First-principles data

reaction Co(acac)2* → Co(acac)* + acac* on Si-terminated CoSi2(111) precovered with 4.7 I per nm², 1.49 nm² cell, acac: acetylacetonate / RPBE//rev-vdW-DF2 (remark: getting through the layer probably has a higher barrier; it binds differently on the clean surface) / change in transition-state energy from the clean surface, with both energies relative to the gas 0.91 eV
(010) YF3, ligand transfer F* + Si(CH3)4 → CH3* + SiF(CH3)3, which hands CH3 to a top Y atom (originally bonded to 8 F), 1.66 nm² cell / rev-vdW-DF2//r2SCAN+rVV10 (remark: not checked against measurements) / ΔE_ads before reaction (negative if bound) -0.30 eV / E_rxn, isolated reactants to isolated products 1.28 eV / reaction energy to the adsorbed products, referenced to the separated reactants, excluding desorption 0.70 eV / energy to desorb the gaseous product 0.58 eV
zinc-blende ZnS(110) with 1 ML of H2S (one per surface Zn), one-third dissociated into SH and H, band of the less bonded S-H stretch of hydrogen-bonded SH2 bonded to Zn (2 modes per cell) at the reacting site before the step S-H* + MoO2Cl2 → S-MoO2Cl* + HCl, 1.2 nm² cell / rev-vdW-DF2 (remark: not checked against measurements) / integrated IR absorption intensity per cell, polarised along the surface normal 0.5 km/mol
low quartz (SiO2), S_{O}–F_{O}, net spin 1 μB at charge 0 and 0 μB at charge -1, in a metastable form at charge -1 / HISS (remark: one charge is never the lowest (negative U); this method missed its lab check) / E(0/-1) - E_VBM 6.54 eV / E_CBM - E(0/-1) 2.43 eV
C2H6 adsorbed at the hydroxylated (111) facet of bixbyite-structured In2O3 bearing 3.4 bridging OH groups per nm², coverage 0.56 per nm², intact / r2SCAN+rVV10 (remark: not checked against measurements) / E_ad (negative values indicate attraction to the surface) -0.39 eV
5-layer MoSe2 in AbA CaC BcB CaC AbA stacking, sites lettered from the bottom, anions in capitals / r2SCAN+rVV10 (remark: not checked against measurements) / mean electrostatic potential at the atomic positions in layer 2 referenced to that in layer 1 (bottom layer counted first) 55.6 mV / interlayer electron transfer from layer 1 up to layer 2 -1.57 ×10¹² cm⁻² / mean electrostatic potential at the atomic positions in layer 3 referenced to that in layer 2 (bottom layer counted first) 48.2 mV / interlayer electron transfer from layer 2 up to layer 3 -1.53 ×10¹² cm⁻² / mean electrostatic potential at the atomic positions in layer 4 referenced to that in layer 3 (bottom layer counted first) -48.2 mV / interlayer electron transfer from layer 3 up to layer 4 1.53 ×10¹² cm⁻²
GaAs(110)-supported Mg_2 cluster (bare support), lowest form found, unreacted with the surface / r2SCAN+rVV10 (remark: this method missed its lab check) / per-atom dissociation energy of the supported cluster into isolated adatoms -0.17 eV / energy cost of splitting off one atom as an isolated adatom -0.34 eV / formation energy per atom relative to the bulk metal 0.35 eV / E_bind per atom, free-atom reference (positive = stable) 1.46 eV
SiCl4(a) → SiCl3(a) + Cl(a) on the Rh(100) facet / rev-vdW-DF2 (remark: this method missed its lab check; the saddle is mainly another motion than the bond's breaking; further bonds break past the saddle) / transition-state energy relative to the adsorbed reactant 0.08 eV / energy of the activated complex relative to the reactant in the gas phase -0.54 eV
elementary step *SiH2F → *SiH2 + *F on the Ni/Si-terminated (010) facet of NiSi in the cell setting with b < a < c / rev-vdW-DF2 (remark: this method missed its lab check; a bond is so stretched that an adsorbate may be little more than its pieces) / transition-state energy relative to the adsorbed reactant 0.29 eV
wurtzite GaN in P63mc, Mn on Ga's site next to Si on Ga's site, charge +1, Cs symmetry, local vibrational mode: the 7th highest of 8, in a phonon gap / r²SCAN (remark: its lab check passed, but had no case like this) / isotopic shift Δν in the harmonic approximation (³⁰Si relative to ²⁸Si at the Si atom of the defect) -5.4 cm⁻¹
the aqueous cleavage of the Ge-Ge bond of GeH2(GeH3)-GeH3 (a cluster model of germanium) by F⁻, 1 further explicit water, etchant at 1 mol/L, direct path with no adduct / ωB97M-V/C-PCM//B3LYP-D4 (remark: this method missed its lab check; no saddle was found, so a constrained structure stands in for it; in ωB97M-V/SMD it lies below a neighboring minimum, so is no barrier from that side; with so few waters the separated reactants lie too high, so the etchant seems too reactive) / free energy of TS1 (forming Ge-F, breaking Ge-Ge) relative to isolated reactants at 25 °C 94.4 kJ/mol
H3PO4-assisted hydrolysis of the Si–H bond of the silicon cluster model Si(SiH3)2(OH)-H in aqueous solution, 3 further explicit waters, etchant at 1 mol/L, associative path / ωB97M-V/C-PCM//B3LYP-D4 (remark: this method missed its lab check) / ΔG of the reactant complex vs. separated reactants (25 °C) 16.6 kJ/mol / relative Gibbs free energy of TS1 (Si-O bond forming and 2 H transfers, 25 °C, separated reactants set to zero) 105.2 kJ/mol / relative Gibbs energy of intermediate 1 (adduct, 25 °C, separated reactants = 0) 93.8 kJ/mol / Gibbs free energy change from the separated reactants to the second intermediate, an adduct, at 25 °C 110.1 kJ/mol / Gibbs energy of the third transition state relative to the separated reactants, Si-H breaks and H transfer, 25 °C 113.4 kJ/mol / ΔG of the product complex vs. separated reactants (25 °C) -57.8 kJ/mol
a-Hf2Si2O5N2, reaction Si-N + H2 → Si-H + H-N of one molecule with one Si-N bond, at one 1.68 Å bond picked for a low transition state, with the attacked Si bonded to 2 O and 2 N, and the leaving N to 2 Si and 1 Hf at angles of 121° and 128° to the bond / r2SCAN+rVV10 (remark: a learned potential made the glass) / ΔZPE of the pre-reaction complex (vs. free molecule + bare glass) 0.17 eV
pseudomorphic Al0.25Ga0.75N layer on a GaN(0001) substrate, N atom (bonded to 1 Al at 1.89 Å and 3 Ga at 1.95 to 1.96 Å; 3.3 Å from the defect's centre; 4.1 Å into the Al0.25Ga0.75N from the interface at the N face (000-1) of GaN) at an N vacancy (charge 0; spin moment 1 μB; 4.1 Å into the Al0.25Ga0.75N from the interface at the N face (000-1) of GaN) in a stack / PBEsol ΔSCF on HSE06 geometries (remark: atoms' shifts narrowly missed their lab check; one small model of the interface; the alloy is an ordered stand-in; the mean of any spin-split line) / XPS binding-energy shift of N 1s from the same atom's defect-free value -0.17 eV
a single Ag adatom at an A step (with a square microfacet) of Au(111) / transition-state theory on PBEsol with r2SCAN+rVV10's prefactor (remark: the same calculation in r2SCAN+rVV10 missed its lab check on barriers) / terrace diffusion hop rate per path at 25 °C 1.7e+10 s⁻¹ / terrace diffusion hop rate per path at 100 °C 4.1e+10 s⁻¹
the reaction WCl5* → WCl4* + Cl* on Si-terminated tetragonal WSi2(112) precovered with 4.8 CH3 per nm², 1.24 nm² cell / RPBE//rev-vdW-DF2 (remark: an adsorbed state may be short-lived; the surface itself rearranges; the layer rearranges into a higher form than its reference, and a lower one may exist; getting through the layer probably has a higher barrier; the reactant is unbound in this method, so this means little) / transition-state energy relative to the adsorbed reactant 2.34 eV
gallium zinc oxide (amorphous, 1 Ga per 1 Zn), Zn atom (bonded to 4 O; 3.25 Å from the defect) at an O vacancy holding two H (charge 0; as two H on metals; the missing O was bonded to 1 Ga and 2 Zn; nearest metals Ga at 1.8 Å, Zn at 2.0 Å, Zn at 2.1 Å, Zn at 2.8 Å and Zn at 3.7 Å) / r²SCAN (remark: such values missed their lab check; a learned potential made the glass) / zinc-67 quadrupolar coupling C_Q -23.6 MHz / electric field gradient asymmetry parameter 0.78
TaI5 + SiHCl3 → Ta(SiCl3)I4 + HI (silylation, gas phase) / transition-state theory with Eckart tunneling on ωB97M-V//ωB97X-D3(BJ) (remark: not checked against measurements) / decadic logarithm of the fraction of reactive collisions in the infinite-pressure limit at 100 °C -22.5 / decadic logarithm of the fraction of reactive collisions in the infinite-pressure limit at 200 °C -19.2 / decadic logarithm of the fraction of reactive collisions in the infinite-pressure limit at 300 °C -17.0 / decadic logarithm of the fraction of reactive collisions in the infinite-pressure limit at 400 °C -15.4
Al(CH3)3 adsorbed on aluminum-terminated Al3Ti(110) after deposition of 17.1 at./nm² of aluminum, 1.4 nm² cell / rev-vdW-DF2 / net QTAIM charge on the adsorbate -0.23 e / adsorption-induced work function shift Δφ -0.11 eV / highest harmonic wavenumber of the adsorbate 3016 cm⁻¹
amorphous Ga-Zn oxide (Ga:Zn = 2:1), Ga atom (bonded to 4 O; 3.65 Å from the defect) at an O vacancy holding one H (charge +1; as H on metal; the missing O was bonded to 2 Ga and 2 Zn; nearest metals Zn at 1.9 Å, Ga at 1.9 Å, Zn at 2.4 Å, Ga at 2.4 Å and Zn at 3.4 Å) / HSE06 on r2SCAN geometries (remark: such values missed their lab check; a learned potential made the glass; the sign means little, as η is near 1) / C_Q(⁷¹Ga) -9.3 MHz
(2×1)-reconstructed Si0.5Ge0.5(100) surface with each dimer atom terminated by one chlorine atom, etch step (*Si)SiCl3 → *SiCl + SiCl2(g) (SiCl2 leaving; once the site has reacted with 2 HCl), at the Si that starts bonded to Cl at 2.04, Cl at 2.04, Cl at 2.04 and Si at 2.38 Å, whose 2.04 Å bond breaks, whose 2.38 Å bond breaks, 1.22 nm² cell / r2SCAN+rVV10 (remark: includes the strain of a crowded layer; one random arrangement of the alloy) / zero-point contribution to the activation barrier -0.04 eV
H diffusion along the coincidence interface of W(001) with TiN(001), matched at 8:9 surface cells, rotated by 45°, TiN strained by -0.2% and -0.2% / r²SCAN (remark: this method missed its lab check; an idealized interface) / activation energy Q for diffusion parallel to [010], incl. any defect formation 0.52 eV / activation energy Q for diffusion parallel to [-100], incl. any defect formation 0.52 eV / minimum activation energy over directions, referenced to bulk diffusion 0.30 eV / effective boundary activation energy with segregation, Q_gb + E_seg, minus the bulk activation energy (lowest-Q direction) -0.92 eV
magnesium on the gallium site near the interface of a-HfO2 on a-InGaZnO4, 3.1 Å into the amorphous InGaZnO4 from interface 1 / TASK (remark: one site in one model; a metastable level in HSE06; the glass itself may hold the carrier; includes a wider rearrangement of the stack; the same calculation in HSE06 missed its lab check) / (0/-1) charge transition level above the VBM of amorphous InGaZnO4 0.70 eV
O vacancy in amorphous Ga–Sn–O with a cation ratio Ga:Sn of 1:1, mean over 5 sites with 1 Ga + 2 Sn around the O site, Fermi level at the conduction band minimum, against ½O2 / HSE06 (remark: a learned potential made the glass; not checked against measurements; some of its traps are shallow in r2SCAN, and may ionise in a larger cell; at some sites another trap is over 1 eV lower) / formation energy of the defect in the 0 charge state 3.03 eV